{"compound": "Ge4Te3SSe4", "system": "sheet", "method": "r2SCAN", "remark": "doubtful", "workfunction [eV]": 5.42}
{"compound": "tetragonal ordered Si0.5Ge0.5C", "space_group": "P-4m2", "system": "(100) facet, hydrogen-terminated film, 11.0 Å thick", "method": "PBEsol", "surface energy γ relative to the bulk crystal and gas-phase H2 [J/m²]": -0.205}
{"compound": "cubic ScAuGe", "space_group": "F-43m", "method": "r2SCAN", "incompressibility [GPa]": 108}
{"compound": "trigonal ordered Si0.5Ge0.25Sn0.25", "space_group": "P3m1", "system": "(11-20) facet, hydrogen-terminated film, 8.1 Å thick", "method": "PBE", "valence band maximum below the vacuum level [eV]": 4.44}
{"compound": "1T-vanadium(IV) telluride", "method": "PBE+D3(BJ)", "magnetization M [μB per atom]": 0.24}
{"compound": "trigonal Fe3Co2Ni", "space_group": "P-3m1", "system": "(11-20) facet, slab thickness = 8.0 Å", "method": "PBE", "magnetization M [μB per atom]": 2.13}
{"compound": "tetragonal ordered Hf0.5Zr0.5N", "space_group": "P4/mmm", "system": "substitutional hydrogen impurity at the nitrogen site (H_N) (next to 2 Hf and 4 Zr), 1 out of 16", "method": "PBEsol", "remark": "doubtful", "substitutional energy [eV]": 2.76}
{"compound": "tetragonal Al2NP", "space_group": "P-4m2", "method": "r2SCAN", "calculated band gap Eg [eV]": 1.71}
{"compound": "ZnSnO3", "space_group": "C2/m", "system": "(100) surface, 12.6 Å film", "method": "HSE06@PBE", "valence band maximum below the vacuum level [eV]": 7.59}
{"compound": "monoclinic Mg3Zn4O7", "space_group": "Cm", "method": "SevenNet-l3i5 (machine-learned potential)", "Voigt–Reuss–Hill shear modulus [GPa]": 41.76, "isotropic Young's modulus in the Voigt–Reuss–Hill (VRH) scheme [GPa]": 112.6, "Poisson's ratio (Hill)": 0.348}
{"compound": "PbGeSi", "space_group": "Cm", "method": "MACE-MPA-0 (machine-learned potential)", "Debye temperature from elastic constants [K]": 178.5}
{"compound": "trigonal Hf3Se4Te2", "space_group": "P-3m1", "system": "substitutional sulfur impurity at the tellurium site (S_Te), 1 out of 8", "method": "LDA", "mean density of states in a window of roughly ±0.4 eV centred on EF [states/eV per atom]": 0.181}